DFT results

Al$_{2}$GaSb$_{3}$ (#156), under an applied pressure of 1 GPa by DFT-PBEsol → calculated smallest direct gap 0.558 eV
O$_{5}$Ti$_{4}$ (#87) by DFT-PBE → volume 10.2 Å³/atom
TaTi (#65), ε_[100] = -0.8%, uniaxial by EAM (force field) → lowest optical phonon at the zone centre (negative if imaginary) 73.00 cm⁻¹
AlLaO$_{8}$Ta$_{2}$ (#5), biaxial ε$_{∥}$ = +1%, (100) plane by DFT-PBE → volume 13.7 Å³/atom
CrN$_{4}$TiZr$_{2}$ (#10) by DFT-PBE → formation energy -1.33 eV/atom
Ga$_{2}$InPSb$_{2}$ (#44), ε_[100] = +1.6%, uniaxial by DFT-PBEsol → calculated band gap 0.00 eV
cubic Na3SbSe4 (I-43m) by DFT-HSE06 → calculated smallest direct gap 1.864 eV
AsBe$_{2}$I (#156) by PBE+D3(BJ) → bulk modulus 38 GPa
O$_{6}$PbSn$_{2}$Sr (#123) by DFT-PBE (remark: without LO-TO splitting) → highest zone-center phonon frequency 709 cm-1
Mn$_{3}$Si$_{2}$Y (#191) by DFT-PBE → calculated gap between filled and empty bands at the mesh's k-points, which can be wider than the band gap (0 if under 0.1 eV) 0.00 eV
Li$_{4}$O$_{6}$SbV (#5) by MACE-MPA-0 (machine-learned potential) → lowest optical phonon at the zone centre (negative if imaginary) 127.7 cm⁻¹
AgK$_{5}$S$_{3}$ (#189) by DFT (LDA) (remark: doubtful: the cell is unstable against strain in DFT) → elastic constant C11 38.81 GPa, elastic constant C12 38.00 GPa, elastic constant C13 0.92 GPa, elastic constant C33 29.52 GPa, elastic constant C44 -35.19 GPa